Simulation summary

vacancy (CN = 4 site) neighboring Nb and La (HfO₂ host, Δμ(O) = −4 eV) was studied in VASP (PBEsol, Makov-Payne), where its thermal trap depth of the first electron equals 1.74 eV, its relaxation energy for the first trapped electron equals 1.11 eV and its U_eff equals 0.303 eV.

Within HSE06, four-coordinate F adjacent to Ti in Y₂O₃ (Δμ(O) = −4.5 eV) is found to have a thermal trap depth of the first electron of 2.28 eV, a relaxation energy for the first trapped electron of 1.29 eV and a binding energy (BE) of -0.0794 eV.